ωB97X-D3(BJ) predicts that gaseous TiMe4⁻ (doublet, anion of: tetramethyltitanium) has a Ti-C distance (center to ligand) of 2.178 Å, a smallest C-Ti-C angle of 105 degrees and a largest C-Ti-C angle of 112 degrees.

ωB97X-D3(BJ) gives the gas-phase reaction Ti(CH3)Cl3 + HCl → TiCl4 + CH4 a Ti-C distance (reacting bond in the first reactant) of 2.01 Å, a Ti-C Mayer bond order (reacting bond in the first reactant) of 1.20, a Hirshfeld charge on the Ti in the first reactant of 0.45 e, a H-Cl distance (reacting bond in the second reactant) of 1.28 Å and a H-Cl Mayer bond order (reacting bond in the second reactant) of 0.99.

PBE0-D3(BJ) gives gaseous Ti(CH2tBu)Cl3 a Ti-C distance (centre to ligand) of 2.022 Å, a Ti-Cl distance (centre to ligand) of 2.181 Å, an intrinsic atomic orbital charge on the central Ti of 1.24 e and a Bader charge on the central Ti of 2.00 e.

ωB97X-D3(BJ) predicts that gaseous Ti(iPr)Cl3 (name: trichloro(isopropyl)titanium) has a Ti-C distance (center to ligand) of 2.014 Å, a Ti-Cl distance (center to ligand) of 2.185 Å, a smallest C-Ti-Cl angle of 104 degrees, a largest C-Ti-Cl angle of 105 degrees, a smallest Cl-Ti-Cl angle of 113 degrees and a largest Cl-Ti-Cl angle of 114 degrees.

r²SCAN gives the substitutional-interstitial Ti-C pair (Ti on the Ir site) in Ir (Fm-3m) (108-atom host supercell) a Ti-C distance (in the most stable configuration found) of 2.14 Å.

ωB97X-D3(BJ) gives the saddle point for the gas-phase Ti(CH3)Cl3 + AlH3 → TiHCl3 + AlH2(CH3) ligand-exchange reaction (2-step reaction in the singlet state, step 2) a Ti-C distance (bond that the reaction breaks) of 2.34 Å, a Ti-C Mayer bond order (bond that the reaction breaks) of 0.57, a Al-H distance (bond that the reaction breaks) of 1.71 Å, a Al-H Mayer bond order (bond that the reaction breaks) of 0.41, a Ti-H distance (bond that the reaction forms) of 1.78 Å and a Ti-H Mayer bond order (bond that the reaction forms) of 0.54.

ωB97X-D3(BJ) gives gaseous TiMe3 (name: trimethyltitanium) a Ti-C distance (center to ligand) of 2.091 Å and a C-Ti-C angle of 118 degrees.